When the hafnium tungsten titanium oxide HfWTi2O8 (Cm) (+1.5% uniaxial deformation along [010]) is calculated with PBE, the near-Fermi-level density of states (DOS, window half-width ≈ 0.4 eV) is 0.334 states/eV per atom.
We ran r2SCAN+rVV10 on W3TaS6Se2 (Imm2) (remark: doubtful) and found that its near-Fermi-level density of states (DOS, window half-width ≈ 0.4 eV) is 0.217 states/eV per atom.
We ran r2SCAN on Al6N5Sb (Cm) and found that its near-Fermi-level density of states (DOS, window half-width ≈ 0.4 eV) is 0.095 states/eV per atom.
When GePtS2Se2 (P3m1) is calculated with PBE+D3(BJ), the near-Fermi-level density of states (DOS, window half-width ≈ 0.4 eV) is 0.184 states/eV per atom.
When Ru4RhCoAl6 (P4mm) (+2.25% biaxial strain in the (001) plane) is calculated with r2SCAN (remark: doubtful), the near-Fermi-level density of states (DOS, window half-width ≈ 0.4 eV) is 0.524 states/eV per atom.
We ran r2SCAN on the gold indium tin antimonide Au2In2SnSb (Pmm2) and found that its near-Fermi-level density of states (DOS, window half-width ≈ 0.4 eV) is 0.360 states/eV per atom.
We ran r2SCAN+rVV10 on TiMoSi4 (P2/c) and found that its near-Fermi-level density of states (DOS, window half-width ≈ 0.4 eV) is 0.365 states/eV per atom.
When Mn3GaN (P4/mmm) is calculated with AM05 (remark: not the ground state; doubtful: the cells may be in different spin or electronic states, so their differences needn't come from the stated change), the near-Fermi-level density of states (DOS, window half-width ≈ 0.4 eV) is 0.958 states/eV per atom and the largest on-site spin moment is 1.666 μB. In the lab, Mn3GaN (cubic, Pm-3m) shows an ordered moment of 2.34 μB (for Mn, 4.2 K).
We ran rSCAN on the ruthenium silicide Ru7Si4 (P-6m2) and found that its near-Fermi-level density of states (DOS, window half-width ≈ 0.4 eV) is 0.915 states/eV per atom.
When the niobium tantalum titanium silicide NbTaTi6Si8 (Pmm2) is calculated with TPSS, the near-Fermi-level density of states (DOS, window half-width ≈ 0.4 eV) is 0.591 states/eV per atom.
We ran PBE+U on the Ca-Mg-Sc compound CaMg4Sc (R3m) (using the CaMg4Nd cell parameters) and found that its near-Fermi-level density of states (DOS, window half-width ≈ 0.4 eV) is 1.014 states/eV per atom.
We ran PBEsol on the thallium titanium sulfide TlTi5S8 (C2/m) (under biaxial strain of +1.2% in the (001) plane) and found that its near-Fermi-level density of states (DOS, window half-width ≈ 0.4 eV) is 0.593 states/eV per atom, its strain energy is 2.036 meV per atom and its average in-plane normal stress (+ tensile, − compressive) is 1.563 GPa.
When CoFePt6 (I4/mmm) is calculated with PBEsol, the near-Fermi-level density of states (DOS, window half-width ≈ 0.4 eV) is 1.201 states/eV per atom and the largest on-site spin moment is 3.170 μB.
We ran LDA on the zirconium molybdenum silicide ZrMoSi4 (P2) (+0.8% uniaxial deformation along [001]) and found that its near-Fermi-level density of states (DOS, window half-width ≈ 0.4 eV) is 0.300 states/eV per atom, its strain energy is 0.742 meV per atom and its uniaxial stress σ (positive in tension) is 2.150 GPa.
We ran PBE on MoReS2Te2 (Imm2) (under biaxial strain of -1.5% in the (001) plane) and found that its near-Fermi-level density of states (DOS, window half-width ≈ 0.4 eV) is 0.384 states/eV per atom, its strain energy is 3.007 meV per atom and its average in-plane normal stress (+ tensile, − compressive) is -1.437 GPa.
We ran vdW-DF2 on the molybdenum rhenium sulfide Mo3ReS8 (Imm2) (under biaxial strain of -2% in the (010) plane) and found that its near-Fermi-level density of states (DOS, window half-width ≈ 0.4 eV) is 0.238 states/eV per atom.